Computed values

Compound  Symmetry  System  Functional  Remark  Result  measured
trigonal TiTa3V8  P3m1  neutral vanadium monovacancy (v_V) (site 1 of 4), 36-atom supercell  HSE06  -  density of states within about 0.4 eV of the Fermi level 0.924 states/eV per atom  -
(010)-oriented monoclinic GeO2 surface  Cc  t_film = 13.4 Å  rSCAN  doubtful: it includes the strain energy of another functional's geometry  surface energy 0.96 J/m²  -
HFeO2  P1  Co substituting for Fe (site 2 of 2), 1 in 16  rVV10  -  net spin moment of the cell 5 μB; largest spin moment on one atom 3.575 μB  -
(11-20)-oriented trigonal Hf3Co2NiSi3 surface  P3m1  t_film = 5.9 Å  r2SCAN+rVV10  -  density of states within about 0.2 eV of the Fermi level 0.823 states/eV per atom  -
orthorhombic FrTl2F7  Cmmm  neutral thallium monovacancy (VTl), 30-atom supercell  HSE06  -  computed widest gap near the Fermi level 1.711 eV; computed gap between filled and empty levels 1.570 eV; net spin moment of the cell 3 μB; largest spin moment on one atom 0.834 μB  -
trigonal Ta2WMoN4  P3m1  -  r2SCAN+rVV10  -  density of states within about 0.4 eV of the Fermi level 0.286 states/eV per atom  -
(11-20)-oriented trigonal CrCdO6I surface  P312  t_film = 5.1 Å  PBEsol  not the ground state  largest spin moment on one atom 0.766 μB  -
tetragonal Ca3Mg4  I4/mmm  -  PET-MAD-S 1.6 (machine-learned potential)  -  volume 30.6 Å³ per atom  -
(10-10)-oriented hexagonal Zr2Ga surface  P6_3/mmc  t_film = 4.2 Å  HSE06  doubtful: it includes the strain energy of another functional's geometry  surface energy 2.04 J/m²  -
HfSnO4  P2/c  (010) surface, 11.5 Å film  HSE06  -  surface energy 1.53 J/m²  -
(010)-oriented orthorhombic V3W3Cr2 surface  Immm  t_film = 8.5 Å  PBEsol  -  surface energy 3.27 J/m²  -
trigonal CoPt2Ni2Si4  P3m1  -  r2SCAN  -  formation energy -0.30 eV per atom  -
monoclinic Ba2Bi2S5  C2/m  -  HSE06  -  volume 30.1 Å³ per atom  -
orthorhombic Mg5AuZn2  Fmmm  neutral gold self-interstitial (Au_i), 32-atom supercell  r2SCAN  -  largest shift of a host atom 1.190 Å  -
In3GaSe3S  -  sheet  r2SCAN  -  electron affinity 4.29 eV  -
Na2TlAs  P21/m  (010) surface, 9.1 Å film  HISS+SOC  -  computed band gap 0.78 eV  -
Ag6SnSb  P4/mmm  neutral Sn vacancy, 32-atom cell, from the pure elements  r2SCAN  doubtful  formation energy 0.78 eV  -
Cu8AgPd5In6Sn4  Pm  -  PET-OMAD-S (machine-learned potential)  -  highest zone-centre vibration of the computed cell 233.7 cm⁻¹  -
monoclinic FePd2Ni7  P2/m  copper atom occupying a palladium lattice site (CuPd), site fraction 1/6  r2SCAN  -  density of states within about 0.4 eV of the Fermi level 0.980 states/eV per atom; spin polarisation near the Fermi level -70.05 %; net spin moment of the cell 26.07 μB; largest spin moment on one atom 3.142 μB  -
Cd3S2Te  P63mc  -  r2SCAN  -  lattice constant a 4.317 Å; lattice constant c 21.15 Å  -
(010)-oriented monoclinic La3Ru2Cu4 surface  C2/m  t_film = 6.3 Å  vdW-DF3-opt2  -  work function 3.73 eV  -
(010)-oriented orthorhombic Ni2Si surface  Pmmn  t_film = 3.8 Å  HSEsol  -  computed band gap 0.00 eV  bulk Ni2Si (Pnma): band gap = 0 eV (metallic, no gap)
Zr2N2O  I4/mmm  -  PBEsol  -  formation energy -2.19 eV per atom  -
tetragonal Sc5ZrIn4  P4/mmm  -  MACE-MPA-0 (machine-learned potential)  doubtful: it relaxed to a cell whose proportions differ from the given one's by over 8%; without LO-TO splitting  highest zone-center phonon frequency 182 cm⁻¹  -